Computed values

## amorphous InGaZnO4 (cooled at 270 K/ps), O atom (bonded to 1 In and 3 Zn; 3.60 Å from the defect) at an O vacancy holding one H (charge -1; as H on metal; the missing O was bonded to 1 In and 2 Ga; nearest metals Ga at 1.7 Å, Ga at 1.8 Å, In at 2.5 Å, Ga at 3.4 Å and Zn at 3.4 Å)
LAK on r2SCAN geometries results
remark: such values missed their lab check; a learned potential made the glass; metals trap two of the electrons, and in HSE06 such forms are almost never as stable as charge +1; includes a lasting rearrangement of the glass; the sign means little, as η is near 1
oxygen-17 quadrupolar coupling C_Q: -1.28 MHz